First-principles data

Calculations on an O vacancy near the interface of monoclinic ZrO2(001) on amorphous SiO2 (3.5 Å into the amorphous SiO2 from interface 2, at a site bonded to 2 Si) with HSE06 (remark: one site in one model; a metastable level; this method missed its lab check) yield a (+1/0) charge transition level above the VBM of monoclinic ZrO2 of 1.13 eV, a (+1/0) charge-state transition energy measured downward from the bottom of the monoclinic ZrO2 conduction band of 4.08 eV, a (+1/0) charge transition level above the VBM of amorphous SiO2 of 1.74 eV and an energy from the +1/0 transition level up to the amorphous SiO2 CBM of 5.73 eV.